{"formula": "amorphous Sb35As20Se45", "xc": "r2SCAN with HSE06's shift", "remark": "a learned potential made the glass; this method failed a lab check: Tauc gap, between like materials", "calculated Tauc gap [eV]": 1.16}
{"formula": "Al16.9B16.5Si10O30N26.6 glass", "xc": "r2SCAN with HSE06's shift", "remark": "a learned potential made the glass", "calculated Tauc gap [eV]": 5.14, "refractive index at 633 nm": 1.769}
{"formula": "tantalum zirconium titanium oxide glass (Ta0.54Zr0.26Ti0.2O2.27)", "xc": "r2SCAN with HSE06's shift", "remark": "a learned potential made the glass", "calculated Tauc gap [eV]": 4.47, "refractive index at 633 nm": 2.173}
{"formula": "niobium silicon lanthanum oxide glass (Nb0.63Si0.24La0.13O2.25)", "xc": "r2SCAN with HSE06's shift", "remark": "a learned potential made the glass", "calculated Tauc gap [eV]": 4.28, "refractive index at 633 nm": 1.967}
{"formula": "lanthanum silicon hafnium oxide glass (La0.55Si0.29Hf0.16O1.725)", "xc": "r2SCAN with HSE06's shift", "remark": "a learned potential made the glass", "calculated Tauc gap [eV]": 5.72, "refractive index at 633 nm": 1.917}
{"formula": "Sb-As-Se glass (32 at.% As and 32 at.% Se, balance Sb)", "xc": "r2SCAN with HSE06's shift", "remark": "a learned potential made the glass; this method failed a lab check: Tauc gap, between like materials", "calculated Tauc gap [eV]": 0.724}
{"formula": "Si29.5Y8.8O40.7N21 glass", "xc": "r2SCAN with HSE06's shift", "remark": "a learned potential made the glass", "calculated Tauc gap [eV]": 5.04, "refractive index at 633 nm": 1.819}
{"formula": "amorphous Al78Mg15Hf7 oxynitride with 28% N", "xc": "r2SCAN with HSE06's shift", "remark": "a learned potential made the glass", "calculated Tauc gap [eV]": 4.32, "refractive index at 633 nm": 1.829}